amorphous Al2O3 layer between (001)-oriented TiN electrodes, N atom (bonded to 5 Ti at 2.03 to 2.15 Å; in the electrode's outer plane) in a stack by DFT-r2SCAN (remark: one small model of the interface; the stack has a lower, rebuilt form) -> Bader charge of N (ground state) -1.74 e
β-Si3N4(0001) with 6.0 NH2 and 6.0 NH per nm², N atom (in C5H15N2Si; bonded to 2 C and Si; one of 2 alike) of the adsorbed product of the step N-H* + SiMe2(NMe2)2 → N-SiMe(NMe2)2* + CH4, coverage 0.67 per nm² by r²SCAN on r²SCAN+rVV10 geometries (remark: the product may have lower forms) -> Bader charge of N (ground state) -1.53 e, Bader charge of N (with the core hole, counting its charge) -1.31 e, adsorbate's gain of Bader electrons with the core hole (which overstates the charge transfer) 0.10, range of the initial-state N 1s shifts over the like atoms (highest less lowest) 0.22 eV
bare AlN(10-10), surface N atom (bonded to 3 Al, and to Si of the adsorbate; 0.2 Å above the adsorbate-free surface's top heavy atom) beside the adsorbed product of the step SiMe3(NMe2) → SiMe3* + NMe2*, coverage 1.08 per nm² by r²SCAN on r²SCAN+rVV10 geometries (remark: the product may have lower forms) -> Bader charge of N (ground state) -2.38 e, Bader charge of N (with the core hole, counting its charge) -1.78 e
clean m-HfO2(-111), N atom (in C4H12NSi; bonded to 2 C and Si, and to Hf of the surface) of reacted SiMe2(NMe2)2 (split into C4H12NSi (on Hf and O) and C2H6N (on Hf)), adsorbate coverage of 0.76 per nm² by r²SCAN on r²SCAN+rVV10 geometries (remark: other products may be lower) -> Bader charge of N (ground state) -1.51 e, Bader charge of N (with the core hole, counting its charge) -1.32 e, adsorbate's gain of Bader electrons with the core hole (which overstates the charge transfer) 0.17
clean Ge(100)-p(2×2) surface with asymmetric dimers, N atom (in C3H8N; bonded to 2 C, and to Ge of the surface) of the adsorbed product of the step Hf(NEtMe)4 → Hf(NEtMe)3* + NEtMe*, adsorbate coverage of 0.78 per nm² by r²SCAN on r²SCAN+rVV10 geometries (remark: the product may have lower forms) -> Bader charge of N (ground state) -1.31 e, Bader charge of N (with the core hole, counting its charge) -1.20 e, adsorbate's gain of Bader electrons with the core hole (which overstates the charge transfer) 0.29
Ru (Fm-3m), N interstitial at the (111) CTB by DFT-r2SCAN -> Bader charge of N (on the lowest site in the fault) -1.12 e, distance from N to its nearest atom (on the lowest site in the fault) 1.957 Å, Bader charge of N (far from the fault) -1.12 e, distance from N to its nearest atom (far from the fault) 2.016 Å, relaxation volume (far from the fault) 7.1 Å³
hydroxylated (0001) slab of hexagonal La2O3 (OH coverage: 10.0 nm⁻²), N atom (in C9H17N2Zr; bonded to 2 C and Zr; accepting an H bond from O; one of 2 alike) of the adsorbed product of the step O-H* + ZrCp(NMe2)3 → O-Zr(C5H5)(NMe2)2* + HNMe2, adsorbate coverage of 0.83 per nm² by r²SCAN on r²SCAN+rVV10 geometries (remark: one of several forms of this termination; the surface is metastable, as it has a lower form; the product may have lower forms) -> Bader charge of N (ground state) -1.27 e, range of the initial-state N 1s shifts over the like atoms (highest less lowest) 0.22 eV
4H-SiC (P63mc), N on C's site next to interstitial O, 4H polytype, charge -1, on the C site with 4 Si at 1.89 Å, atom: N with 4 Si at 1.76 to 2.07 Å and 1 O at 2.23 Å, part of the defect by DFT-r2SCAN -> Bader charge of N (ground state) -2.26 e
amorphous SiO2 bearing 4.1 OH groups per square nanometer, N atom (in C8H18MoN2; bonded to C and Mo; one of 2 alike) of the adsorbed product of the step O-H* + O-Mo(NtBu)2(NMe2)* → (O)2Mo(NtBu)2* + HNMe2 (earlier: Mo(NtBu)2(NMe2)2 binds at O-H and loses NMe2 as HNMe2), adsorbate coverage of 0.69 per nm² by r²SCAN on r²SCAN+rVV10 geometries (remark: one small patch, and a learned potential made the glass; the surface is metastable, as it has a lower form; the product may have lower forms) -> Bader charge of N (ground state) -1.05 e, Bader charge of N (with the core hole, counting its charge) -1.00 e, adsorbate's gain of Bader electrons with the core hole (which overstates the charge transfer) 0.25, range of the initial-state N 1s shifts over the like atoms (highest less lowest) 0.19 eV
clean C54-TiSi2(001) slab, N atom (in C8H24N4Ta; bonded to 2 C and Ta; N-C 1.44 to 1.45 Å, N-Ta 2.03 Å) of reacted Ta(NMe2)5 (split into C8H24N4Ta (on Si and Ti) and C2H6N (on Ti)), adsorbate coverage of 0.64 per nm² by r²SCAN on r²SCAN+rVV10 geometries (remark: the thin slab distorts; the surface is metastable, as it has a lower form; other products may be lower) -> Bader charge of N (ground state) -1.26 e, Bader charge of N (with the core hole, counting its charge) -1.18 e, adsorbate's gain of Bader electrons with the core hole (which overstates the charge transfer) 0.77
hydroxylated anatase TiO2(001) at a terminal OH coverage of 4.7 nm⁻², N atom (in C6H18N3Ti; bonded to 2 C and Ti; one of 3 alike) of the adsorbed product of the step O-H* + Ti(NMe2)4 → O-Ti(NMe2)3* + HNMe2, adsorbate coverage of 0.78 per nm² by r²SCAN on r²SCAN+rVV10 geometries (remark: the real surface's full reconstruction is left out; the product may have lower forms) -> Bader charge of N (ground state) -1.25 e, Bader charge of N (with the core hole, counting its charge) -1.18 e, adsorbate's gain of Bader electrons with the core hole (which overstates the charge transfer) 0.12
clean (110) surface of tungsten, N atom (bonded to 2 C, and to 2 W of the surface) of intact adsorbed imidazole, adsorbate coverage of 0.88 per nm² by r²SCAN on r²SCAN+rVV10 geometries -> Bader charge of N (ground state) -1.25 e, Bader charge of N (with the core hole, counting its charge) -1.20 e, adsorbate's gain of Bader electrons with the core hole (which overstates the charge transfer) 0.78
clean (111) surface of iridium, N atom (bonded to N and O) of intact adsorbed N2O, adsorbate coverage of 0.98 per nm² by r²SCAN on r²SCAN+rVV10 geometries (remark: at best metastable, as a reacted form is lower) -> Bader charge of N (ground state) 0.21 e, Bader charge of N (with the core hole, counting its charge) -0.31 e, adsorbate's gain of Bader electrons with the core hole (which overstates the charge transfer) 0.89
N2OSi2 (Cmc21), Bi(Si) defect, charge +1, atom: N with 2 Si at 1.73 Å and 1 Bi at 2.03 Å, 2.0 Å from the defect by DFT-r2SCAN -> Bader charge of N (ground state) -1.87 e, change in the Bader charge of N (from the perfect crystal) 0.44 e
Mo(110) with one threefold-site O atom per two top-layer Mo atoms (2×1 periodicity), N atom (bonded to 2 C, and to 2 Mo of the surface) of intact adsorbed imidazole, adsorbate coverage of 0.89 per nm² by r²SCAN on r²SCAN+rVV10 geometries (remark: at best metastable, as a reacted form is lower) -> Bader charge of N (ground state) -1.33 e, Bader charge of N (with the core hole, counting its charge) -1.23 e, adsorbate's gain of Bader electrons with the core hole (which overstates the charge transfer) 0.67
B1 MgO, Va(O)–N(O) complex, charge +1, atom: N with 6 Mg at 2.03 to 2.14 Å, part of the defect by DFT-r2SCAN -> Bader charge of N (ground state) -2.28 e